Simulation summary

Pd3NiAg3O8 (C2/m, monoclinic)
functional: r²SCAN+U
logarithmic volume derivative of the magnetic moment: -0.44
hydrostatic bulk modulus: 89.4 GPa

Sc2Fe3Ir (R-3m)
functional: r²SCAN
shear elastic modulus: 79.0 GPa
modulus of elasticity in tension: 200 GPa
Poisson's ratio ν: 0.27
crystallographic density Dx: 8.15 g/cc
hydrostatic bulk modulus: 144 GPa
AU: 0.28

Mg2Rh2Ge3 (C2/m)
functional: r²SCAN
elastic modulus c11: 180 GPa
elastic modulus c12: 72.9 GPa
elastic modulus c13: 70.8 GPa
elastic modulus c22: 211 GPa
elastic modulus c23: 100 GPa
elastic modulus c33: 182 GPa

Co5NbSc2B2 (P4/mbm, tetragonal)
functional: r²SCAN
enthalpy of formation: -0.39 eV per atom

Cu2RhO6Se (C2/c, monoclinic)
functional: r²SCAN+U
intraband plasma frequency: 0.93 eV
rms electron group velocity at EF: 0.94 ×10⁵ m/s
ρλ: 57.0 ×10⁻¹⁶ Ω m²
ħω_p,min: 0.64 eV
largest principal plasma frequency: 1.21 eV
resistivity–mean free path product along the best axis: 35.2 ×10⁻¹⁶ Ω m²

Sc3SiN (P4/mbm, tetragonal)
functional: r²SCAN
remark: metallic, and in good metals electrons carry most of the heat
Pugh's ratio B/G: 1.59
longitudinal sound velocity vL: 7.93 km/s
sound velocity vT (shear mode): 4.64 km/s
mean sound velocity vm: 5.14 km/s
Debye temperature: 603 K
minimum phonon thermal conductivity: 1.5 W/mK

PuLiCsCl6 (P-31c, trigonal)
functional: r²SCAN+rVV10
saturation magnetic polarisation Js: 0.16 T

InFrTe (Cmcm, orthorhombic)
functional: r²SCAN+rVV10
interband part of Im ε(ω) at a photon energy of 3 eV: 6.1
interband part of Im ε(ω) at a photon energy of 5 eV: 6.2

YbOCl (R-3m, rhombohedral)
functional: r²SCAN+rVV10
Nv at room temperature: 9.5e+19 per cm³
energy separation to the next valence band of the same spin: 0.20 eV
absolute VBM↑–VBM↓ separation: 0.40 eV

Ga2MnNa2O6 (C2/m, monoclinic)
functional: r²SCAN+U
enthalpy of formation: -2.07 eV per atom

LaP6N12H4 (Aem2, orthorhombic)
functional: r²SCAN
Nv at room temperature: 7.3e+19 per cm³
energy separation to the next valence band of the same spin: 0.10 eV

Ba2Al3Si (Pmm2)
functional: r²SCAN
shear elastic modulus: 34.6 GPa
modulus of elasticity in tension: 82.5 GPa
Poisson's ratio ν: 0.19
crystallographic density Dx: 3.56 g/cc
hydrostatic bulk modulus: 43.6 GPa
AU: 0.16

Zn3P2S8 (P-3m1, trigonal)
functional: HSE
theoretical band gap: 2.95 eV
expt.: Zn3P2S8 (cubic): band gap 3.3 eV

Rh2Y7S2 (Imm2, orthorhombic)
functional: r²SCAN
electric field gradient Vzz at Rh: -11.1 ×10²¹ V/m²
EFG asymmetry (Rh): 0.87

MgInB2O6 (R-3, rhombohedral)
functional: r²SCAN
avg. Bader charge (Mg): 1.78 e
avg. Bader charge (In): 2.06 e
avg. Bader charge (B): 2.42 e
avg. Bader charge (O): -1.45 e

PrNi2In (Pmma)
functional: r²SCAN
elastic modulus c44: 43.2 GPa
elastic modulus c55: 9.7 GPa
elastic modulus c66: 72.7 GPa

AlIrSr (P4/nmm, tetragonal)
functional: r²SCAN
real part ε1 of the complex permittivity for 633 nm light: -0.16
imaginary part of the dielectric constant at a wavelength of 633 nm: 17

Ti3GeO (Cmcm, orthorhombic)
functional: r²SCAN
magnitude of e²qQ/h at the O site: 1.54 MHz
highest-frequency O NQR line: 0.452 MHz

IrMnCrSi (F-43m, cubic)
functional: r²SCAN + SOC
chromium orbital moment m_orb for S ∥ a: 0.047 Bohr magnetons
manganese orbital moment m_orb for S ∥ a: 0.039 Bohr magnetons

C19H20Ru (P-1), 99Ru Mössbauer spectrum
functional: r²SCAN+rVV10
chemical isomer shift of Ru relative to ruthenium metal: -0.54 mm/s
ruthenium nuclear quadrupole coupling e²Qq: -0.63 mm/s
electric field gradient Vzz at Ru: -8.20 ×10²¹ V/m²
EFG asymmetry (Ru): 0.36

Ga8Pt3Sr3 (C2/m, monoclinic)
functional: r²SCAN
reflectance at 450 nm: 55 %
reflectance at 550 nm: 61 %
reflectance at 633 nm: 60 %
reflectance at 650 nm: 60 %

Ga2Pt2Pd3 (C2/m, monoclinic)
functional: r²SCAN
reflectance at 450 nm: 55 %
reflectance at 550 nm: 60 %
reflectance at 633 nm: 61 %
reflectance at 650 nm: 61 %

SnGa4 (C2/m, monoclinic)
functional: r²SCAN
interband part of Im ε(ω) at a photon energy of 0.5 eV: 93
interband part of Im ε(ω) at a photon energy of 0.75 eV: 87
interband part of Im ε(ω) at a photon energy of 1 eV: 97
interband part of Im ε(ω) at a photon energy of 1.25 eV: 85
interband part of Im ε(ω) at a photon energy of 1.5 eV: 50
interband part of Im ε(ω) at a photon energy of 2 eV: 26

LiSeH·H2O (C2/m)
functional: r²SCAN+rVV10
electron effective mass in a direction tilted 6 degrees from the perpendicular to the ab plane: 0.29 mₑ
electron m* (∥ b): 0.49 mₑ
electron effective mass at 6° from the a axis: 0.56 mₑ

ZnV2O10P2 (Fdd2, orthorhombic)
functional: r²SCAN+U
dE_g/dP: -3.6 meV/GPa
theoretical band gap volume deformation potential: 0.47 eV
theoretical aV (lowest direct gap): 0.46 eV
logarithmic volume derivative of the magnetic moment: 0.29
hydrostatic bulk modulus: 129 GPa

Ce5CmN6 (C2/m)
functional: r²SCAN
nearest-neighbour bond length d(Ce–N): 2.53 Å
Cm–N nearest-neighbor distance: 2.54 Å

NH4CaBr3 (Pnma)
functional: r²SCAN+rVV10 shifted to the HSE06 gap
photon energy at which the direct absorption coefficient reaches 1 μm⁻¹: 5.65 eV
theoretical optical absorption onset relative to Eg: 0.12 eV
photon energy at which the direct absorption coefficient reaches 10 μm⁻¹: 6.51 eV
direct-transition absorption coefficient α(589 nm): 0.00 per μm
ideal PCE at 0.5 μm absorber thickness (direct transitions only): 0.0 %

PtNb6Ti (Amm2, orthorhombic)
functional: r²SCAN
elastic modulus c44: 35.1 GPa
elastic modulus c55: 55.7 GPa
elastic modulus c66: 67.1 GPa

FeRh2Sb (I4/mmm, tetragonal)
functional: r²SCAN
avg. Bader charge (Rh): -0.54 e
avg. Bader charge (Fe): 0.66 e
avg. Bader charge (Sb): 0.43 e

Nb2Tl4O7 (P-3m1, trigonal)
functional: r²SCAN+rVV10
O 2p orbital occupancy per atom: 4.8
centroid of the occupied O 2p PDOS (E_VBM = 0): -2.68 eV

PuLaKBr6 (P-31c, trigonal)
functional: r²SCAN+rVV10
in-plane (ab) electron effective mass: 22 mₑ

InRh5Zr2B2 (P4/mbm, tetragonal)
functional: r²SCAN
intraband plasma frequency: 3.90 eV
rms electron group velocity at EF: 4.48 ×10⁵ m/s
ρλ: 15.8 ×10⁻¹⁶ Ω m²
ħω_p,min: 1.86 eV
largest principal plasma frequency: 6.21 eV
resistivity–mean free path product along the best axis: 6.56 ×10⁻¹⁶ Ω m²